At the DFT (r2SCAN) level, Hf replacing Cu (Hf_Cu) in CuSr2O3 (Immm) (1 in 5) shows an electronic density of states near the Fermi level (within about 0.4 eV) of 0.240 states/eV per atom.
According to WC, AlAu2Y3Mg3 (P-62m) has an electronic density of states near the Fermi level (within about 0.4 eV) of 0.655 states/eV per atom.
According to DD-PBE0, Mg2SiO4 (P-3m1) has a theoretical largest energy gap near the Fermi level of 8.511 eV and a theoretical HOMO-LUMO energy gap ΔE_HL of 8.511 eV. Experiment gives Mg2SiO4 (forsterite, Pnma) an optical gap of 7.5 eV (single crystal, onset of absorption, possibly excitonic, band gap may be higher, optical transmission).
According to MS1, Sr replacing K (Sr_K) in LaKO2 (P63/mmc) (1 in 8) (remark: doubtful) has a total spin moment m_s of the cell of 0.202 Bohr magnetons and a largest atomic spin magnetic moment of 0.012 Bohr magnetons.
At the mBEEF level, Zr6N6TeS2 (P-31m) shows a direction-averaged hole mass m_h (harmonic mean) of 0.473 m_0.
According to DFT (r2SCAN), Ge replacing Al (Ge_Al) in AlRu4Sc2Mg (P4/mmm) (1 in 4) has a lattice constant a of 4.406 Å, a cell length c of 6.249 Å, a ⟨d_NN⟩ (dopant site, 8-fold coordination) of 2.640 Å and a change in average atomic volume of -0.009 %.
According to DFT (PBEsol), NiPt2Ta (100) (Pmmn) (11.0 Å film) has a specific surface energy of 2.32 J m⁻².
According to HISS, Zn2Cu4Y3 (110) (C2/m) (11.6 Å film) has a theoretical energy gap of 0.00 eV.
According to DFT (r2SCAN), C replacing N (C_N) in TiZrN (Pmn21) (1 in 8) has a ΔE_sub of 1.92 eV.
According to DFT (r2SCAN), CrCoAs2 (100) (Pmn21) (5.2 Å film) has a specific surface energy of 1.38 J m⁻².
According to r2SCAN-L, MgSnGeO3 (Cm) has an onset of the high-absorption region (α ≥ 10/μm) of 2.625 eV, a power reflection coefficient at 589 nm of 20.06 %, a 589 nm refractive index of 2.622, an extinction coefficient k at 589 nm of 0.000, a 193 nm refractive index of 1.806 and an extinction coefficient k at 193 nm of 1.270.
According to Stillinger-Weber (force field), ZnCd4S5 (R3m) has a bulk elastic modulus of 69 GPa.